[PBEsol ΔSCF on r²SCAN+rVV10 geometries] Mo(110) with half a monolayer of O adsorbed at three-fold hollows in a (2×1) pattern, C atom (bonded to 3 H and C; one of 3 alike) of intact adsorbed tBuCOOH, surface concentration Γ = 0.89 nm⁻² (remark: not checked against measurements; the hole is probably overscreened in this small cell; a charge-transfer final state, so the main line may lie higher): core-level C 1s binding-energy shift (relative to C bonded to 3 H and C in gaseous tBuCOOH, a mean over 3 such atoms, after adding the adsorbate-free surface's work function) = 0.06 eV
[HSE06 on r²SCAN geometries] amorphous In-Ga oxide (In:Ga = 2:1), O atom (bonded to 3 In; 3.93 Å from the defect) at interstitial H (charge -1; as H on metal; nearest metals In at 1.8 Å, In at 2.0 Å, In at 2.1 Å, Ga at 3.2 Å and In at 3.5 Å) (remark: such values missed their lab check; a learned potential made the glass; usually not the lowest form at this charge): electric quadrupole coupling constant C_Q of the O-17 nucleus = 5.56 MHz
[DD-r²SCAN] beta-Ga2O3, H interstitial complexed with C substituting for O, 3-fold Ga-coordinated O site, mean distance 1.91 Å, total magnetic moment 0 μB for q = +3 and 1 μB for q = +2, metastable configuration for q = +3 (remark: it has rearranged away from the named sites; one charge is never the lowest (negative U)): configuration-coordinate difference ΔQ between the q = +3 and q = +2 equilibrium geometries = 3.51 amu^½ Å, largest shift in atomic position between the relaxed +3 and +2 charge states = 0.31 Å
[DD-r²SCAN] Ge, Li interstitial complexed with a substitutional Ga dopant, charge-state-specific ground-state geometry: lowest eigenvalue of the elastic dipole tensor in charge state 0 (positive for lattice expansion) = 3.2 eV, intermediate eigenvalue of the elastic dipole tensor in charge state 0 (positive for lattice expansion) = 3.2 eV, highest principal component of the elastic dipole tensor, P_max (charge state 0, positive for expansion of the host) = 3.8 eV
[optB88-vdW//rev-vdW-DF2] Al(CH3)2Cl* → Al(CH3)Cl* + CH3* on the (110) face of CoAl, Al/Co-terminated, with 6.6 CH3 nm⁻² preadsorbed, in-plane cell area 0.91 nm² (remark: the same calculation in rev-vdW-DF2 missed its lab check on clean surfaces' barriers; the layer rearranges into a higher form than its reference, and a lower one may exist; an adsorbed state may be short-lived; the barrier may be too high, as the path starts above the reactants' lowest state; the saddle has no imaginary mode on a rigid slab): transition-state energy relative to the adsorbed reactant = 1.02 eV
[ωB97X-D3(BJ)] transition state of the gas-phase ligand exchange Rh(hfac)(CO)2 + Al(CH3)2Cl → RhCl(CO)2 + Al(hfac)(CH3)2, singlet path; hfac: hexafluoroacetylacetonate: imaginary-mode wavenumber (magnitude) = 55 cm^-1, sum of Hirshfeld charges on the atoms of the first reactant = 0.23 e
[DFT (PBEsol)] α-cristobalite SiO2(101) surface with 4.9 single silanol groups per nm², band of the symmetric N-H stretch of NH2 bonded to Hf (one mode per cell) at the reacting site after the step O-HfBr3* + NH3 → O-HfBr2(NH2)* + HBr (earlier: HfBr4 binds at O-H and loses Br as HBr), in-plane cell area of 1.6 nm² (remark: not checked against measurements; another conformer than in r2SCAN+rVV10; the product may have lower forms; rough, from few k-points): integrated IR absorption intensity per cell, summed over both in-plane polarisations = 46 km/mol
[PBEsol (partly with r²SCAN force constants) + T-matrix and Boltzmann transport] bixbyite In2O3, N substituting for O, 1E20 defects/cc, defect charge -1, free-carrier scattering off (remark: the same calculation in r2SCAN missed its lab check on dopants that give free carriers; the defect's scattering is probably a little low): lattice thermal conductivity κ_L at 300 K for a boundary mean free path of 20 nm = 3.57 W/m-K, lattice thermal conductivity κ_L at 300 K for a boundary mean free path of 100 nm = 6.01 W/m-K, lattice thermal conductivity κ_L at 300 K for a boundary mean free path of 1000 nm = 10.1 W/m-K
[r2SCAN meta-GGA] ZnO, S substituting for O complexed with Na substituting for Zn, charge-state-specific ground-state geometry (remark: not checked against measurements): defect relaxation volume in charge state +1 at E_F = E_VBM = 17.5 Å^3, relaxation volume of the defect with charge +1, electron chemical potential at the CBM = 19.2 Å^3, strain derivative of the defect formation energy, dE_f/dε, for biaxial tension in the (001) plane, q = +1, E_F at the VBM = -125 meV/%, lowest slope of formation energy vs. tensile strain among defect orientations, uniaxial stress along [100], charge +1, Fermi level at the valence band maximum = -79 meV/%, max. dE_f/dε over orientations (uniaxial stress ∥ [100], tensile ε > 0, q = +1, E_F = E_VBM) = 33 meV/%
[HSE06 hybrid DFT] Al adatom adsorbed above the outer Se atomic plane of free-standing monolayer Janus 2H-WSSe (remark: such values missed their lab check): charge-state transition level (+1/0) referenced to the VBM = 1.56 eV, charge-state transition level (+1/0) under the CBM = 0.68 eV, Fermi-level position of the +1/0 charge-state transition, with the vacuum level as zero = -4.26 eV, charge-state transition level (0/-1) referenced to the VBM = 2.45 eV, charge-state transition level (0/-1) under the CBM = -0.21 eV, Fermi-level position of the 0/-1 charge-state transition, with the vacuum level as zero = -3.36 eV
[r²SCAN+rVV10] amorphous Hf2Si2O5N2, reaction Si-N + HBr → Si-Br + H-N of one molecule with one Si-N bond, at one 1.75 Å bond picked for a low transition state and as typical, with the attacked Si bonded to 2 O and 2 N, and the leaving N to 3 Si at angles of 110° and 120° to the bond, before the molecule comes (remark: a learned potential made the glass): Bader charge on the attacked Si atom = 3.15 e, Bader effective charge of the departing N atom = -2.30 e
[PBE0-D3(BJ)/SMD//B3LYP-D4] the aqueous cleavage of the Ge-O bond of Ge(OH)-OGeOH (a cluster model of GeO) by H2O2 (keeping its O-O bond), 3 further explicit waters, etchant at 1 mol/L, associative path (remark: this method missed its lab check): G_rel of the reactant complex (RC) at 25 °C, with the infinitely separated reactants set to zero = 24.7 kJ/mol, Gibbs free energy of the first intermediate (adduct) relative to the separated reactants at 25 °C = -8.1 kJ/mol, G_rel of the 2nd TS (3 H transfers, T = 25 °C, zero at isolated reactants) = 17.8 kJ/mol, relative free energy at 25 °C of the adduct formed as the second intermediate, with the sum of the isolated reactants set to zero = 5.6 kJ/mol, ΔG of the product complex vs. separated reactants (25 °C) = -1.7 kJ/mol
[r²SCAN ΔSCF on r²SCAN+rVV10 geometries] Ir(111) with a quarter monolayer of O adsorbed at fcc hollows in a (2×2) pattern, Ti atom (bonded to 4 O, and to O of the surface) of intact adsorbed Ti(OMe)4, surface concentration Γ = 0.98 nm⁻² (remark: not checked against measurements; a bond of the surface opens; less sure for a transition metal in a compound): core-level Ti 2p3/2 binding-energy shift (relative to Ti bonded to 4 O in gaseous Ti(OMe)4, after adding the adsorbate-free surface's work function) = -1.09 eV, initial-state part of the Ti 2p3/2 shift (relative to Ti bonded to 4 O in gaseous Ti(OMe)4, after adding the adsorbate-free surface's work function) = 1.66 eV, final-state (screening) part of the Ti 2p3/2 shift (relative to Ti bonded to 4 O in gaseous Ti(OMe)4, after adding the adsorbate-free surface's work function) = -2.75 eV
[CCSD(T)//ωB97X-D3(BJ)] reaction TiCl3(OAc)(g) → TiCl2(OAc)(g) + Cl(g) (remark: not checked against measurements; some of this molecule's thresholds have a large triples correction): bond dissociation energy D_0 = 3.36 eV
[HSE06 hybrid DFT] A-type La2O3, interstitial O complexed with Hf substituting for La, charge 0, spin 1/2, about Cs symmetry, nucleus: La with 7 O at 2.28 to 2.78 Å, 5.49 Å from the atom with the most spin (remark: this charge is never the stable one; the isotropic part lacks core polarization): isotropic part of the ¹³⁹La hyperfine tensor = 3.94 MHz, anisotropic ¹³⁹La hyperfine coupling constant b (A∥ = a + 2b) = 0.59 MHz
[HISS] near-interfacial H_i defect in a heterostructure of a-Al2O3 on bixbyite In2O3(001), 2.6 Å into the bixbyite In2O3 from interface 2, bonded to 1 O at charge +1, bonded to 1 Al + 1 In at charge -1 (remark: one site in one model; not converged with the cell's size; its depth differs with its charge; the same calculation in HSE06 missed its lab check): U_eff (q = 0) = -4.15 eV
[harmonic transition-state theory on r²SCAN+rVV10//rev-vdW-DF2] reaction Al(EtCp)I* → AlI* + (EtCp)* on Al-terminated NiAl(100) (remark: the same calculation in rev-vdW-DF2 missed its lab check on barriers; an adsorbate's ring lies on the surface, and has nearly left its metal; the barrier may be far too high, as the path may not begin at the reactant's lowest pose): log10 of the forward rate coefficient in s⁻¹ at 200 °C = 8.6, log10 of the forward rate coefficient in s⁻¹ at 300 °C = 9.6, log10 of the forward rate coefficient in s⁻¹ at 400 °C = 10.3
[DFT (PBEsol)] hydroxylated m-HfO2(-111) with 2.3 terminal and 2.3 bridging OH groups per nm², band of the bend of OH bonded to Al and Hf (the higher in wavenumber of 2 such; one mode per cell) at the reacting site after the step O-H* + AlEt3 → O-AlEt2* + C2H6, in-plane cell area of 1.3 nm² (remark: not checked against measurements; the product may have lower forms; rough, from few k-points): integrated IR absorption intensity per cell, summed over both in-plane polarisations = 64 km/mol
[r²SCAN on HSE06 geometries] GaN, F interstitial complexed with Li substituting for Ga, charge -2, spin 1/2, about Cs symmetry, nucleus: F with 1 Li at 1.76 Å, part of the defect, 2.18 Å from the atom with the most spin (remark: in a test radical the isotropic part was over 25% off the all-electron value): a_iso(¹⁹F) = 300 MHz, ¹⁹F dipolar hyperfine coupling T (A∥ = A_iso + 2T) = 177 MHz
[HSE06 hybrid DFT] β-Si3N4, Os substituting for Si, charge +2, spin 1, about Cs symmetry, nucleus: Si with 4 N at 1.71 to 1.76 Å, 3.02 Å from the atom with the most spin, mean of 2 alike (remark: the ground state is unsure; the isotropic part lacks core polarization): ²⁹Si A-tensor principal component of least magnitude = -2.97 MHz, ²⁹Si A-tensor principal component of second-largest magnitude = -3.27 MHz, largest-magnitude principal component of A(²⁹Si) = -6.61 MHz
[RPBE//rev-vdW-DF2] the reaction TiBr2* + H* → TiBr* + HBr* on Si/Ti-terminated C54-TiSi2(131) (axes a < b < c) (remark: this method puts whole depositions too far uphill): Δ_rE for separately adsorbed species = 2.28 eV
[rev-vdW-DF2] SiH2I2* on Si-terminated TaSi2(10-12) precovered with 11.8 Si*/nm², in-plane cell area 1.53 nm²: total net Bader charge summed over the adsorbate atoms = -0.01 e, work function shift upon adsorption = -0.12 eV, upper end of the adsorbate's harmonic vibrational spectrum = 2181 cm^-1
[HSE06 ΔSCF] GeO2/Ge(001) stack, O atom (bonded to 2 Ge at 1.76 Å with an angle of 125°; 4.2 Å from the defect's centre; 5.0 Å into the amorphous GeO2 from the interface) at a Ge dangling bond (backed by three O) (charge -1; 3.4 Å into the amorphous GeO2 from the interface) in a stack (remark: atoms' shifts narrowly missed their lab check; one small model of the interface): XPS binding-energy shift of O 1s from the same atom's defect-free value = -0.45 eV
[HSE06 on r²SCAN geometries] amorphous 2:3:1 indium-gallium-zinc oxide, O atom (bonded to 2 In and 1 Ga at 1.92 to 2.04 Å), pristine structure from quench run 8 (remark: such values missed their lab check; a learned potential made the glass): electric quadrupole coupling constant C_Q of the O-17 nucleus = 5.36 MHz
[DFT-LDA] antipolar orthorhombic (Pbca) ZrO2 with Sr on 6.25% of the cation sites and Mo on 6.25% of the cation sites, stress-free, one quasi-random Zr28Sr2Mo2O64 cell (remark: not checked against measurements): E − E_Pca2_1 = -10.4 meV per formula unit
[binary-encounter-Bethe (BEB) theory on G0W0 levels//ωB97X-D3(BJ)] gaseous MnCp(C2H4)(CO)2, name: dicarbonyl(cyclopentadienyl)(ethylene)manganese (remark: not checked against measurements): maximum total electron ionization cross section σ_max = 28.0 Å², electron energy at which the ionization cross section peaks = 82 eV
[HSE06 ΔSCF on r²SCAN+rVV10 geometries] hydroxylated monoclinic ZrO2(-111), with 4.5 bridging OH per nm², Cl atom (in Cl3Ti; bonded to Ti, and to Zr of the surface; Cl-Ti 2.38 Å, Cl-surface Zr 2.76 Å) of the adsorbed product of the step O-H* + TiCl4 → O-TiCl3* + HCl, coverage 0.75 per nm² (remark: not checked against measurements; the product may have lower forms): Cl 2p3/2 XPS chemical shift referenced to the Cl atom bonded to Ti in the free TiCl4 molecule = -2.66 eV
[DD-r²SCAN + one-dimensional multiphonon theory with HSE06 coupling] tetragonal SrTiO3 in I4/mcm, Tc substituting for Ti, total magnetic moment 0 μB for q = +3 and 1 μB for q = +2 (remark: the carrier changes its orbital on the way; depends on the cell's size; may include a distortion of the host itself; from an extrapolated curve; other routes probably dominate; such values missed their lab check badly, and real capture can be far faster): direct multiphonon electron capture cross-section at 300 K, charge state +3 = 3e-21 cm²
[r²SCAN+rVV10] fluorinated MgO(111), with 13.1 F per nm², reaction Mg* + 2 F* + CH4(g) → Mg vacancy + MgF(CH3)(g) + HF(g) at a top Mg atom (originally bonded to 3 O and 3 F), surface area of 1.22 nm² per cell (remark: this method missed its lab check on which materials etch): energy change of the overall reaction per etched atom = 9.20 eV
[HSE06 ΔSCF on r²SCAN+rVV10 geometries] In0.5Ga0.5As(110) (clean surface), surface Ga atom (bonded to 3 As, and to Cl of the adsorbate; 0.7 Å below the adsorbate-free surface's top heavy atom) beside intact adsorbed Cl2, surface concentration Γ = 0.69 nm⁻² (remark: its lab check passed, but had no case like this; the alloy is an ordered stand-in; its calibration, in a metal, may not carry over; at best metastable, as a reacted form is lower): binding energy E_b of the gallium 2p3/2 level with respect to the vacuum level of the surface without adsorbates (calibrated to one measured line) = 1122.11 eV
[HSE06+D3(BJ)//r²SCAN+rVV10] Zn_2 on H-terminated Si(100)-(2×1), one H per dimer atom, unreacted adsorbed state (remark: the same calculation in r2SCAN+rVV10 missed its lab check): flat-lying to heaped or upright conversion energy = 0.09 eV
[LAK ΔSCF on r²SCAN geometries] amorphous 3:1:1 indium-gallium-zinc oxide, O atom (neighbours Ga at 1.91 Å (which has 4 O), Zn at 2.05 Å (4 O), In at 2.27 Å (5 O), In at 2.32 Å (5 O); 2.73 Å from the defect) at an O vacancy (charge 0; the missing O was bonded to 3 In; nearest metals In at 1.7 Å, In at 1.9 Å, In at 2.0 Å, In at 3.6 Å and Zn at 3.7 Å) (remark: not checked against measurements; a learned potential made the glass): core-electron binding energy shift ΔCEBE of O 1s from the O mean in the defect-free film = 0.19 eV